Relaxed structures from a DFT study of Si3H8 adsorbed on Si-terminated Mo3Si(110) precovered with 3.7 PF3 per nm²

They can include metastable forms and reference structures, such as a clean host or a free molecule. Learned potentials proposed many of the starting structures, and made any amorphous part.

A slab (F15H8Mo48P5Si27), relaxed in rev-vdW-DF2 with the first 32 atoms held:
103
Lattice="11.9807 0 0 -3.9936 11.2955 0 0 0 27.5" pbc="T T F"
Si 5.99 0 6
Si 9.984 1.412 6
Si 1.997 2.824 6
Si 5.99 4.236 6
Si -1.997 5.648 6
Si 1.997 7.06 6
Si 5.99 8.472 6
Si -1.997 9.884 6
Mo 0.499 0.706 6.865
Mo 3.494 0.706 6.865
Mo -0.499 3.53 6.865
Mo 8.486 3.53 6.865
Mo 4.493 6.354 6.865
Mo 7.488 6.354 6.865
Mo 0.499 9.178 6.865
Mo 3.494 9.178 6.865
Mo 7.987 0.706 7.729
Mo 5.99 2.118 7.729
Mo 3.994 3.53 7.729
Mo 1.997 4.942 7.729
Mo 0 6.354 7.729
Mo -1.997 7.766 7.729
Mo 7.987 9.178 7.729
Mo 5.99 10.589 7.729
Mo 1.498 2.118 8.594
Mo 10.483 2.118 8.594
Mo 6.489 4.942 8.594
Mo 9.485 4.942 8.594
Mo 2.496 7.766 8.594
Mo 5.491 7.766 8.594
Mo -1.498 10.589 8.594
Mo 1.498 10.589 8.594
Si 0.003 0.001 9.438
Si 3.989 1.411 9.422
Si 7.987 2.821 9.417
Si 0 4.243 9.44
Si 3.994 5.653 9.445
Si 7.988 7.063 9.438
Si -0.001 8.463 9.442
Si 3.997 9.882 9.422
Mo 9.435 0.614 10.317
Mo 6.544 0.788 10.309
Mo 5.425 3.451 10.308
Mo 2.543 3.609 10.313
Mo 1.454 6.282 10.324
Mo -1.446 6.424 10.323
Mo -2.548 9.105 10.321
Mo 6.548 9.256 10.318
Mo 2.004 0.712 11.14
Mo 0.012 2.125 11.13
Mo 9.97 3.519 11.136
Mo 7.982 4.933 11.13
Mo 5.993 6.365 11.142
Mo 2.011 9.189 11.134
Mo -0.01 10.588 11.113
Mo 4.006 7.792 11.155
Mo 4.407 1.998 12.224
Mo 7.596 2.245 12.205
Mo 0.374 4.769 12.256
Mo 3.609 5.068 12.264
Mo 8.366 7.608 12.252
Mo -0.364 7.922 12.267
Mo 4.374 10.516 12.264
Mo 7.59 10.722 12.276
Si 5.972 0.058 12.618
Si 9.986 1.359 12.625
Si 5.966 4.158 12.625
Si -1.941 5.74 12.642
Si 1.967 6.962 12.641
Si -2.037 9.804 12.65
Si 2.067 2.906 12.66
Si 6.027 8.593 12.663
H 4.661 2.395 13.981
H 7.404 2.413 13.996
H 4.456 10.511 14.097
Si 7.904 0.807 14.387
H 3.311 0.1 14.612
P -0.097 4.26 14.565
P 3.929 5.373 14.604
P 8.078 7.092 14.579
P 0.188 8.339 14.565
P 7.809 10.874 14.64
F 10.729 3.193 14.801
F 1.281 9.486 14.761
F 7.496 5.651 14.902
Si 4.122 1.282 15.015
F 4.63 6.732 15.012
F 0.378 0.954 15.188
H 9.093 1.176 15.223
F 0.956 3.579 15.53
F 4.854 4.417 15.482
F 0.905 7.312 15.528
F 7.07 7.886 15.512
F -3.177 9.964 15.475
F -0.65 5.301 15.616
F 9.265 7.046 15.614
F -0.813 8.9 15.649
F 6.598 10.71 15.641
F 2.759 5.449 15.659
H 3.258 2.187 15.83
Si 6.189 0.821 16.035
H 6.552 2.003 16.883
H 2.182 10.897 16.894

A slab (F15H8Mo48P5Si27), relaxed in rev-vdW-DF2 with the first 32 atoms held:
103
Lattice="11.9807 0 0 -3.9936 11.2955 0 0 0 27.5" pbc="T T F"
Si 5.99 0 6
Si 9.984 1.412 6
Si 1.997 2.824 6
Si 5.99 4.236 6
Si -1.997 5.648 6
Si 1.997 7.06 6
Si 5.99 8.472 6
Si -1.997 9.884 6
Mo 0.499 0.706 6.865
Mo 3.494 0.706 6.865
Mo -0.499 3.53 6.865
Mo 8.486 3.53 6.865
Mo 4.493 6.354 6.865
Mo 7.488 6.354 6.865
Mo 0.499 9.178 6.865
Mo 3.494 9.178 6.865
Mo 7.987 0.706 7.729
Mo 5.99 2.118 7.729
Mo 3.994 3.53 7.729
Mo 1.997 4.942 7.729
Mo 0 6.354 7.729
Mo -1.997 7.766 7.729
Mo 7.987 9.178 7.729
Mo 5.99 10.589 7.729
Mo 1.498 2.118 8.594
Mo 10.483 2.118 8.594
Mo 6.489 4.942 8.594
Mo 9.485 4.942 8.594
Mo 2.496 7.766 8.594
Mo 5.491 7.766 8.594
Mo -1.498 10.589 8.594
Mo 1.498 10.589 8.594
Si 3.997 1.416 9.432
Si 7.997 2.828 9.428
Si 0.001 4.229 9.445
Si 3.994 5.659 9.428
Si 7.984 7.056 9.43
Si -0.004 8.476 9.437
Si 3.987 9.882 9.445
Si -3.988 11.293 9.437
Mo 9.46 0.605 10.311
Mo 6.552 0.78 10.321
Mo 5.432 3.446 10.309
Mo 2.545 3.613 10.321
Mo 1.41 6.297 10.311
Mo -1.412 6.408 10.31
Mo -2.553 9.097 10.316
Mo 6.512 9.277 10.31
Mo 2.008 0.717 11.142
Mo 7.995 4.943 11.14
Mo 5.989 6.361 11.14
Mo 0.007 10.604 11.142
Mo 0 2.104 11.151
Mo 9.992 3.516 11.159
Mo 3.978 7.769 11.159
Mo 1.984 9.173 11.151
Mo 7.576 2.235 12.029
Mo 3.575 5.064 12.029
Mo 8.4 7.644 12.027
Mo 4.438 2.04 12.301
Mo 0.414 4.788 12.256
Mo -0.423 7.898 12.262
Mo 4.376 10.458 12.256
Mo 7.587 10.706 12.262
Si -2.031 9.835 12.64
Si 6.008 0.073 12.669
Si 9.903 1.317 12.671
Si 2.06 2.865 12.669
Si 5.951 4.18 12.652
Si -1.948 5.747 12.658
Si 1.934 6.952 12.671
Si 6.068 8.551 12.658
P 0.25 4.407 14.617
P -0.382 8.206 14.632
P 4.071 10.176 14.617
P 7.864 10.847 14.632
P 4.571 2.228 14.658
F -0.149 2.945 15.076
F 2.826 9.313 15.076
F 1.13 0.356 15.165
F -0.041 9.656 15.165
F 5.959 2.149 15.408
F 4.033 3.511 15.408
F 3.806 1.147 15.516
F -0.837 5.144 15.507
F -1.66 7.938 15.513
F 5.13 9.397 15.507
F 8.037 9.553 15.513
F 7.86 0.104 15.586
F 10.791 0.274 15.556
F 1.472 4.621 15.586
F 0.654 7.441 15.556
H -1.948 9.964 17.423
H 5.495 0.112 17.516
H 2.286 2.399 17.523
H 1.373 9.176 18.446
H 0.222 1.549 18.463
Si 1.708 1.581 18.629
Si 0.92 10.589 18.62
Si -1.425 10.693 18.617
H -1.931 9.979 19.832
H 2.028 2.248 19.926
H 1.451 11.104 19.918

A slab (F15H8Mo48P5Si27), relaxed in rev-vdW-DF2 with the first 32 atoms held:
103
Lattice="11.9807 0 0 -3.9936 11.2955 0 0 0 27.5" pbc="T T F"
Si 5.99 0 6
Si 9.984 1.412 6
Si 1.997 2.824 6
Si 5.99 4.236 6
Si -1.997 5.648 6
Si 1.997 7.06 6
Si 5.99 8.472 6
Si -1.997 9.884 6
Mo 0.499 0.706 6.865
Mo 3.494 0.706 6.865
Mo -0.499 3.53 6.865
Mo 8.486 3.53 6.865
Mo 4.493 6.354 6.865
Mo 7.488 6.354 6.865
Mo 0.499 9.178 6.865
Mo 3.494 9.178 6.865
Mo 7.987 0.706 7.729
Mo 5.99 2.118 7.729
Mo 3.994 3.53 7.729
Mo 1.997 4.942 7.729
Mo 0 6.354 7.729
Mo -1.997 7.766 7.729
Mo 7.987 9.178 7.729
Mo 5.99 10.589 7.729
Mo 1.498 2.118 8.594
Mo 10.483 2.118 8.594
Mo 6.489 4.942 8.594
Mo 9.485 4.942 8.594
Mo 2.496 7.766 8.594
Mo 5.491 7.766 8.594
Mo -1.498 10.589 8.594
Mo 1.498 10.589 8.594
Si 3.996 1.416 9.433
Si 7.997 2.829 9.427
Si 0.001 4.229 9.445
Si 3.994 5.659 9.428
Si 7.984 7.056 9.429
Si -0.004 8.476 9.437
Si 3.986 9.882 9.444
Si -3.988 11.293 9.437
Mo 9.46 0.605 10.31
Mo 6.551 0.781 10.322
Mo 5.431 3.446 10.311
Mo 2.545 3.614 10.322
Mo 1.41 6.296 10.311
Mo -1.412 6.408 10.311
Mo -2.554 9.096 10.317
Mo 6.512 9.277 10.312
Mo 2.008 0.718 11.144
Mo 7.995 4.944 11.14
Mo 5.989 6.362 11.14
Mo 0.007 10.605 11.144
Mo -0.001 2.104 11.151
Mo 9.992 3.517 11.158
Mo 3.978 7.769 11.158
Mo 1.984 9.172 11.151
Mo 7.575 2.235 12.029
Mo 3.576 5.063 12.03
Mo 8.399 7.643 12.027
Mo 4.437 2.041 12.311
Mo 0.413 4.79 12.256
Mo -0.422 7.899 12.265
Mo 4.377 10.459 12.253
Mo 7.586 10.706 12.265
Si -2.032 9.834 12.64
Si 6.009 0.075 12.67
Si 9.903 1.317 12.669
Si 2.059 2.867 12.671
Si 5.952 4.182 12.653
Si -1.948 5.748 12.659
Si 1.934 6.952 12.671
Si 6.067 8.551 12.66
P 0.238 4.406 14.614
P -0.377 8.218 14.637
P 4.066 10.164 14.608
P 7.866 10.848 14.637
P 4.578 2.249 14.672
F 2.833 9.276 15.05
F -0.194 2.951 15.062
F 1.129 0.363 15.166
F -0.033 9.669 15.163
F 5.973 2.172 15.41
F 4.055 3.548 15.406
F -0.831 5.165 15.508
F -1.652 7.959 15.526
F 5.131 9.399 15.504
F 8.048 9.558 15.524
F 7.825 0.081 15.585
F 10.786 0.271 15.554
F 3.817 1.19 15.56
F 1.465 4.584 15.585
F 0.662 7.45 15.555
H 6.388 7.311 17.126
H 2.964 6.263 17.603
H 3.014 8.66 17.932
Si 5.826 7.294 18.511
Si 3.481 7.352 18.491
H 6.295 6.05 19.193
H 6.357 8.473 19.259
H 1.13 7.098 20.647
Si 2.623 7.088 20.658
H 3.089 5.795 21.239
H 3.1 8.2 21.532

A slab (F15H8Mo48P5Si27), relaxed in rev-vdW-DF2 with the first 32 atoms held:
103
Lattice="11.9807 0 0 -3.9936 11.2955 0 0 0 27.5" pbc="T T F"
Si 5.99 0 6
Si 9.984 1.412 6
Si 1.997 2.824 6
Si 5.99 4.236 6
Si -1.997 5.648 6
Si 1.997 7.06 6
Si 5.99 8.472 6
Si -1.997 9.884 6
Mo 0.499 0.706 6.865
Mo 3.494 0.706 6.865
Mo -0.499 3.53 6.865
Mo 8.486 3.53 6.865
Mo 4.493 6.354 6.865
Mo 7.488 6.354 6.865
Mo 0.499 9.178 6.865
Mo 3.494 9.178 6.865
Mo 7.987 0.706 7.729
Mo 5.99 2.118 7.729
Mo 3.994 3.53 7.729
Mo 1.997 4.942 7.729
Mo 0 6.354 7.729
Mo -1.997 7.766 7.729
Mo 7.987 9.178 7.729
Mo 5.99 10.589 7.729
Mo 1.498 2.118 8.594
Mo 10.483 2.118 8.594
Mo 6.489 4.942 8.594
Mo 9.485 4.942 8.594
Mo 2.496 7.766 8.594
Mo 5.491 7.766 8.594
Mo -1.498 10.589 8.594
Mo 1.498 10.589 8.594
Si 3.996 1.416 9.432
Si 7.997 2.828 9.428
Si 0.001 4.228 9.445
Si 3.994 5.659 9.428
Si 7.984 7.056 9.43
Si -0.004 8.477 9.437
Si 3.986 9.882 9.446
Si -3.987 11.293 9.436
Mo 9.462 0.604 10.312
Mo 6.55 0.78 10.322
Mo 5.432 3.446 10.308
Mo 2.546 3.612 10.322
Mo 1.409 6.298 10.311
Mo -1.411 6.406 10.311
Mo -2.553 9.097 10.316
Mo 6.511 9.277 10.311
Mo 2.009 0.717 11.142
Mo 7.995 4.944 11.141
Mo 5.989 6.362 11.14
Mo 0.007 10.604 11.142
Mo -0.001 2.103 11.153
Mo 9.991 3.516 11.161
Mo 3.979 7.768 11.161
Mo 1.984 9.171 11.153
Mo 7.576 2.232 12.03
Mo 3.572 5.063 12.03
Mo 8.402 7.644 12.027
Mo 4.438 2.039 12.305
Mo 0.416 4.787 12.256
Mo -0.423 7.899 12.263
Mo 4.377 10.459 12.259
Mo 7.591 10.705 12.263
Si 5.95 4.179 12.649
Si -2.029 9.835 12.641
Si 6.008 0.073 12.671
Si 9.905 1.315 12.677
Si 2.062 2.864 12.671
Si -1.948 5.747 12.663
Si 1.933 6.952 12.677
Si 6.069 8.551 12.661
P 0.236 4.405 14.615
P -0.374 8.211 14.635
P 4.081 10.164 14.618
P 7.874 10.854 14.637
P 4.587 2.235 14.664
F -0.191 2.948 15.063
F 2.849 9.276 15.068
F 1.138 0.368 15.167
F -0.026 9.659 15.164
F 5.988 2.173 15.392
F 4.051 3.524 15.411
F 3.841 1.163 15.55
F -0.836 5.158 15.51
F -1.65 7.953 15.522
F 5.149 9.401 15.509
F 8.055 9.563 15.522
F 7.842 0.082 15.594
F 10.797 0.277 15.558
F 1.461 4.587 15.588
F 0.661 7.44 15.555
H 2.966 5.162 17.889
H 5.097 2.076 18.066
H 5.332 5.651 18.107
Si 4.154 5.028 18.784
H 1.517 1.898 18.899
Si 4.551 2.768 19.274
Si 2.575 1.695 19.937
H 3.88 5.775 20.048
H 2.792 0.228 20.113
H 5.577 2.663 20.358
H 2.087 2.263 21.228

A slab (F15Mo48P5Si24), relaxed in rev-vdW-DF2 with the first 32 atoms held:
92
Lattice="11.9807 0 0 -3.9936 11.2955 0 0 0 27.5" pbc="T T F"
Si 5.99 0 6
Si 9.984 1.412 6
Si 1.997 2.824 6
Si 5.99 4.236 6
Si -1.997 5.648 6
Si 1.997 7.06 6
Si 5.99 8.472 6
Si -1.997 9.884 6
Mo 0.499 0.706 6.865
Mo 3.494 0.706 6.865
Mo -0.499 3.53 6.865
Mo 8.486 3.53 6.865
Mo 4.493 6.354 6.865
Mo 7.488 6.354 6.865
Mo 0.499 9.178 6.865
Mo 3.494 9.178 6.865
Mo 7.987 0.706 7.729
Mo 5.99 2.118 7.729
Mo 3.994 3.53 7.729
Mo 1.997 4.942 7.729
Mo 0 6.354 7.729
Mo -1.997 7.766 7.729
Mo 7.987 9.178 7.729
Mo 5.99 10.589 7.729
Mo 1.498 2.118 8.594
Mo 10.483 2.118 8.594
Mo 6.489 4.942 8.594
Mo 9.485 4.942 8.594
Mo 2.496 7.766 8.594
Mo 5.491 7.766 8.594
Mo -1.498 10.589 8.594
Mo 1.498 10.589 8.594
Si 3.978 1.41 9.422
Si 7.993 2.83 9.422
Si -0.013 4.235 9.448
Si 3.985 5.654 9.442
Si 7.993 7.051 9.449
Si 3.997 9.871 9.424
Si -3.983 11.291 9.444
Si 0.002 8.473 9.46
Mo 9.457 0.597 10.309
Mo 6.559 0.802 10.297
Mo 5.396 3.463 10.3
Mo 2.509 3.638 10.309
Mo 1.435 6.29 10.314
Mo -1.448 6.426 10.323
Mo -2.531 9.099 10.325
Mo 6.59 9.226 10.31
Mo 9.962 3.5 11.148
Mo 7.967 4.908 11.143
Mo 5.984 6.344 11.139
Mo 0.015 10.617 11.141
Mo 2.001 0.72 11.161
Mo -0.006 2.112 11.152
Mo 4.004 7.776 11.153
Mo 2.01 9.203 11.153
Mo 4.432 2.028 12.062
Mo 7.524 2.17 12.117
Mo 4.426 10.499 12.063
Mo 0.378 4.789 12.248
Mo 3.587 5.069 12.259
Mo 8.371 7.585 12.252
Mo -0.37 7.96 12.262
Mo 7.572 10.713 12.263
Si 5.947 4.141 12.65
Si -1.939 5.728 12.635
Si 1.946 6.965 12.637
Si 6.049 0.083 12.666
Si 9.913 1.346 12.668
Si 2.079 2.908 12.661
Si 6.035 8.571 12.655
Si -2.072 9.805 12.656
P -0.017 4.41 14.591
P 3.845 5.271 14.62
P 8.024 6.989 14.562
P 0.058 8.592 14.559
P 7.591 10.947 14.635
F 7.32 5.587 14.808
F 0.484 10.105 14.8
F 10.652 3.605 14.971
F 4.726 6.492 15.096
F 0.095 1.043 15.2
F 1.261 7.967 15.384
F 0.964 3.554 15.489
F 4.514 4.141 15.5
F 7.094 7.826 15.531
F 6.279 10.804 15.501
F -0.215 5.601 15.607
F 2.636 5.557 15.595
F 9.19 6.747 15.594
F -3.45 10.065 15.553
F -1.008 8.54 15.713
